## wurtzite AlN [P63mc], Hf on Al's site next to Hf on Al's site, charge 0, spin 1, about Cs symmetry, nucleus: Al with 4 N at 1.84 to 1.90 Å, 3.19 Å from the atom with the most spin, mean of 2 alike
r2SCAN on HSE06 geometries results
remark: the ground state is unsure
²⁷Al quadrupolar coupling constant: 2.80 MHz
integrated spin magnetization in the atom's Voronoi volume: 0.013 electrons

## interstitial C at the asymmetric 35.4° grain boundary (1 -4 1)/(-11 -4 5) (Σ27) in fcc Ir, site ranked 76 of 148 from the most stable by a learned potential, 1.06 solute atoms per nm²
PBEsol + SOC + Landauer transport results
remark: the same calculation in r2SCAN missed its lab check on pure metals' clean boundaries; the solute changed the boundary's structure
solute-induced increase in specific grain boundary resistance: 0.062 fΩ m²
specific resistance: 0.710 fΩ m²
average probability that an electron coming from the (1 -4 1) grain is reflected: 58.0 %
average probability that an electron coming from the (-11 -4 5) grain is reflected: 57.7 %
area-normalised Landauer conductance, G/A: 0.8144 ×10¹⁵ S/m²

## ordered ZnSe$_{0.25}$S$_{0.75}$ [P-43m, cubic], P interstitial defect (P$_{\mathrm{i}}$), ordered structure, atoms exchanged with the bulk elements
rev-vdW-DF2 with HSE06 band edges results
remark: a lower state may be missing; not checked against measurements
formation energy with the Fermi level at midgap: 3.35 eV
favoured charge state with the Fermi energy at the middle of the band gap: 0.00 e

## gas-phase reaction Mo(CO)5 + Si(OH)(CH3)(OSiH3)2 → MoH(OSi(CH3)(OSiH3)2)(CO)5, second reactant: a molecular model of a silanol beside a methyl; surface modeled: a low-k organosilicate
PW6B95-D3(BJ)//ωB97X-D3(BJ) results
remark: not checked against measurements; the path may end in a higher isomer of the product
ΔH$_{rxn}$ at 298 K: -11.6 kJ/mol